According to r2SCAN, the (111) surface of YCo4Si2 in P4_2/mnm has a surface energy of 1.97 J/m².
At the r2SCAN level, the (110) surface of AlTaO4 in Pbcn shows a surface energy of 1.40 J/m².
According to r2SCAN+rVV10, the (111) surface of LiZnIn3Bi4 in P-43m has a surface energy of 0.55 J/m².
According to r2SCAN+rVV10, the (110) surface of Cs2HgSnTe4 in I-42m (another termination) (remark: may be polar) has a surface energy of 0.51 J/m².